DFT results

1. α-quartz SiO2 (P3221), Pt on Si's site: r2SCAN nearest-neighbour Pt–O distance, charge state +2 1.82 angstrom, distance of the Pt atom from the lattice site, charge +2 0.18 angstrom, nearest-neighbour Pt–O distance, charge state 0 1.93 angstrom, distance of the Pt atom from the lattice site, charge 0 0.06 angstrom, nearest-neighbour Pt–O distance, charge state -1 1.95 angstrom, distance of the Pt atom from the lattice site, charge -1 0.11 angstrom
2. Mo (Im-3m, no. 229), H_i, P_H2 = 1 bar, solid solution only, compounds not considered: RPBE on rescaled r²SCAN geometries log10 of the hydrogen solubility (atoms per host atom) at 100 °C -13.4, log10 of the hydrogen solubility (atoms per host atom) at 400 °C -8.7, log10 of the hydrogen solubility (atoms per host atom) at 800 °C -6.6
3. a-InGaZnO4 with OH coverage of 6.9 nm⁻², surface O atom (bonded to In, and to Ta of the adsorbate; accepting an H bond from O; 0.1 Å above the adsorbate-free surface's top heavy atom) beside intact adsorbed TaCl5, adsorption density 0.86 nm⁻²: r²SCAN ΔSCF on r²SCAN+rVV10 geometries (remark: its lab check passed, but had no case like this; one small patch, and a learned potential made the glass; the surface is metastable, as it has a lower form; at best metastable, as a reacted form is lower; a bond of the surface opens) binding energy E_b of the oxygen 1s level with respect to the vacuum level of the surface without adsorbates (calibrated to one measured line) 535.19 eV, ΔBE(O 1s) vs. the substrate peak 0.64 eV, initial-state part of BE(O 1s) − BE(substrate O 1s) 0.55 eV, screening component of the substrate-referenced oxygen 1s binding-energy shift 0.09 eV
4. TiN(001)/a-SiO2/TiN(001) MIM structure with 1.7 added oxygen atoms per nm², Si atom (bonded to 1 H at 1.58 Å, 4 O at 1.71 to 1.89 Å and 1 N at 1.94 Å; bonded to the added H; 2.1 Å into the amorphous SiO2 from the electrode's outer plane) at interstitial H (2.0 Å into the amorphous SiO2 from the electrode's outer plane) in a stack: r²SCAN ΔSCF (remark: atoms' shifts narrowly missed their lab check; one small model of the interface; the shift's zero is unsure by a few tenths of an eV; the frozen core made Si's shifts 12% too large in test molecules) Si 2p core-level shift relative to the mean binding energy 3 to 5.5 Å from the metal in defect-free amorphous SiO2 -0.79 eV